We ran rev-vdW-DF2 on the reaction C2H4* → 2 CH2* on Si-terminated tetragonal WSi2(112) (remark: this method missed its lab check) and found that its E_a from the adsorbed reactant is 1.71 eV and its apparent activation energy relative to the gas-phase reactant is 0.31 eV.

When ring opening of adsorbed cyclo[CCCHCHCH] to CCHCHCHC* on Rh(211) is calculated with RPBE//rev-vdW-DF2, the E_a from the adsorbed reactant is 0.36 eV.